Simulation summary

monoclinic ZrO2 (P21/c, #14), Ca_{Zr} center, charge -1, spin 1/2, about C1 symmetry, nucleus: Zr with 7 O at 2.04 to 2.24 Å, 2.12 Å from the atom with the most spin; PBEsol on HSE06 geometries (remark: this charge is never the stable one; the isotropic part lacks core polarization); ⁹¹Zr anisotropic hyperfine coupling constant b (A∥ = a + 2b) 0.34 MHz
HfB2 (P6/mmm, #191), Os_{i} center; PBEsol on r²SCAN geometries (remark: not checked against measurements; may not be converged with the cell's size; it pushes an atom of B off its site); solution energy of Os relative to bulk Os 10.54 eV
zircon-type HfSiO4, Sc_{Hf} center, charge 0, spin 1/2, about C1 symmetry, nucleus: O with 1 Si at 1.67 Å, 1 Hf at 2.16 Å and 1 Sc at 2.71 Å, with the most spin; PBEsol on HSE06 geometries (remark: a lower, rearranged state exists); isotropic ¹⁷O hyperfine constant A_iso -21.1 MHz; anisotropic part b of the ¹⁷O hyperfine interaction (A∥ = a_iso + 2b) -61.0 MHz; ¹⁷O quadrupolar coupling constant C_Q -5.61 MHz; atomic spin population (Voronoi partitioning) 0.401 electrons
C (Fd-3m), Cl on C's site, net spin 2 μB at charge +1 and 3 μB at charge 0; r²SCAN (remark: the spin is unsure; this method missed its lab check); transition level ε(+/0) measured from the VBM 2.08 eV; transition level ε(+/0) measured down from the CBM 2.28 eV
sapphire (Al2O3), (Zn_{Al}–H_{i}) defect complex, lowest formation energy configuration for each q; HSE (remark: not checked against measurements); lowest eigenvalue of the elastic dipole tensor in charge state 0 (positive for lattice expansion) 7.2 eV; middle principal value of the elastic dipole tensor P_ij at q = 0 (positive = expands the crystal) 13.0 eV; P_1 in the 0 charge state (elastic dipole principal values ordered P_1 ≥ P_2 ≥ P_3, positive for dilatation of the crystal) 15.7 eV
Cl_O in amorphous In-Ga-Zn-O (In:Ga:Zn = 2:1:1), O site originally coordinated by three In atoms at 2.02, 2.06 and 2.12 Å; DD-PBE0 (remark: a learned potential made the glass; not checked against measurements; one site in one model); Fermi level, counted upwards from the conduction band minimum, at which the ion takes two electrons and parts into a neutral O vacancy and a distant ion (charge +1) -0.03 eV
an adlayer of CH3 on Al/Cu-terminated η2-CuAl(001) (axes b < c < a), 1.23 nm² cell; RPBE//rev-vdW-DF2 (remark: not checked against measurements); mean energy of adsorption per adsorbed species at 0.8 nm⁻² (more negative = stronger binding, zero = unbound) -2.09 eV; mean energy of adsorption per adsorbed species at 4.1 nm⁻² (more negative = stronger binding, zero = unbound) -2.00 eV; mean energy of adsorption per adsorbed species at 5.7 nm⁻² (more negative = stronger binding, zero = unbound) -1.85 eV; mean energy of adsorption per adsorbed species at 8.1 nm⁻² (more negative = stronger binding, zero = unbound) -1.66 eV; mean energy of adsorption per adsorbed species at 8.9 nm⁻² (more negative = stronger binding, zero = unbound) -1.44 eV
C-type Y2O3, (Al_{Y}–Hf_{Y}) defect complex, charge +1, C1 symmetry, local vibrational mode: the 2nd highest of 2 found about its light atoms, mostly of atoms other than the defect's Al; r²SCAN (remark: its lab check passed, but had no case like this; the structure may be metastable in r2SCAN); harmonic vibrational wavenumber 656 cm-1; harmonic frequency ω with an O atom 1.82 Å away from the defect's Al labeled as ¹⁸O instead of ¹⁶O 639 cm-1